Calculated properties

Task: estimate the r²SCAN result for CuSiP2 (I-42d).
Answer: optical reflectivity R at 450 nm 26 %, optical reflectivity R at 550 nm 12 %, optical reflectivity R at 633 nm 27 % and optical reflectivity R at 650 nm 35 %

Q: What does r²SCAN give for tetragonal Hf<sub>4</sub>NbZn<sub>3</sub> (P4/mmm)?
A: The real relative permittivity (n² − k²) at 633 nm is 5.1 and the Im(ε) at 633 nm is 22.

Task: estimate the r²SCAN result for cubic CoZnSb (F-43m).
Answer: λ at the reflectance dip 480 nm and reflectance at the dip minimum 38 %

Task: estimate the HSE06 result for cubic SrNi<sub>3</sub>Rh<sub>4</sub>O<sub>12</sub> (Im-3).
Answer: computed energy gap for one spin direction 0.97 eV

Task: estimate the r2SCAN+rVV10 result for PtO2 (Cmce).
Answer: m<sub>h</sub>* (∥ b) 3.0 m0, effective hole mass parallel to a 3.0 m0 and hole effective mass along c 45 m0

Q: What does r2SCAN + SOC give for cubic Ra<sub>2</sub>CaWO<sub>6</sub> (Fm-3m)?
A: The spin-splitting energy ΔE (VB) is 0.00 meV, the spin-splitting coefficient α<sub>VB</sub> is 0.00 eV Å, the CB spin splitting is 0.00 meV and the conduction-band spin-splitting coefficient α is 0.00 eV Å.

Q: What does r2SCAN+rVV10 give for Sr2InTeS5 (Cmc21)?
A: The number of electrons in occupied 5s states per In atom is 1.0, the indium 5s band centre (filled states only, Fermi level at zero) is -7.44 eV, the number of electrons in occupied 5p states per In atom is 1.6, the number of electrons in occupied 5s states per Te atom is 1.9, the tellurium 5s band centre (filled states only, Fermi level at zero) is -12.00 eV and the number of electrons in occupied 5p states per Te atom is 3.3.

Q: What does r2SCAN+rVV10 give for monoclinic KTlHgCl<sub>4</sub> (P2<sub>1</sub>/m)?
A: The formation energy per atom is -1.3 eV per atom.

Q: What does r²SCAN give for tetragonal Ba<sub>5</sub>Au<sub>4</sub>Zn (P4/mmm) (remark: metallic, and in good metals electrons carry most of the heat)?
A: The Pugh's ratio B/G is 2.24, the longitudinal sound velocity v<sub>L</sub> is 2.58 km s⁻¹, the transverse speed of sound is 1.36 km s⁻¹, the mean acoustic wave velocity is 1.52 km s⁻¹, the Debye temperature θ<sub>D</sub> is 143 K and the minimum phonon thermal conductivity is 0.29 W m-1 K-1.

Q: What does r2SCAN+U give for cubic Ra<sub>2</sub>PuSnO<sub>6</sub> (Fm-3m)?
A: The abs(m<sub>spin</sub>) on Pu (SOC) is 3.37 Bohr magnetons and the total spin moment (SOC included) is 3.84 μB per formula unit.

Task: estimate the r²SCAN result for La2Ni4As3P (P-4m2).
Answer: average QTAIM charge of La 1.57 e, average QTAIM charge of Ni -0.11 e, average QTAIM charge of As -0.68 e and average QTAIM charge of P -0.66 e

Q: What does r2SCAN shifted to the HSE06 gap give for trigonal LiPbRhF<sub>6</sub> (P-31c)?
A: The n(E ⊥ c) at 589 nm is 1.71 and the c-axis refractive index at 589 nm is 1.73.

Task: estimate the r2SCAN+rVV10 shifted to the HSE06 gap result for RbPaSe2S (P4/mmm).
Answer: n(E ⊥ c) at 589 nm 2.89 and c-axis refractive index at 589 nm 2.92

Q: What does r²SCAN give for orthorhombic InIrS (Pmn2<sub>1</sub>)?
A: The first-order pressure coefficient of the electronic gap is 5.3 meV/GPa, the computed dE_g/d ln V is -0.61 eV, the computed change in the smallest direct energy gap per unit volumetric strain is -0.70 eV and the bulk modulus B is 115 GPa.

Q: What does r²SCAN give for orthorhombic CuInZrSe<sub>2</sub>S (Cmcm)?
A: The absolute value of eQV_zz/h at the indium nucleus is 20.1 MHz, the frequency of the uppermost In NQR line is 3.29 MHz, the EFG tensor eigenvalue V<sub>zz</sub> for Zr is -2.26 ×10²¹ V/m², the η of the EFG at Zr is 0.38, the absolute value of eQV_zz/h at the zirconium nucleus is 9.63 MHz and the frequency of the uppermost Zr NQR line is 2.81 MHz.

Q: What does r2SCAN+rVV10 give for monoclinic Y<sub>3</sub>Se<sub>2</sub>S<sub>2</sub> (C2/m)?
A: The number of electrons in occupied 4d states per Y atom is 1.9, the number of electrons in occupied 4p states per Se atom is 4.7, the selenium 4p band centre (filled states only, Fermi level at zero) is -4.50 eV, the number of electrons in occupied 3p states per S atom is 4.7 and the sulfur 3p band centre (filled states only, Fermi level at zero) is -4.30 eV.